Simulation summary

BaMg2N2 (P-3m1) by PBE => magnetic moment per atom 0.00 Bohr magnetons per atom
CaBaAs (I4/mmm) by r²SCAN+rVV10 => magnetic moment per atom 0.00 Bohr magnetons per atom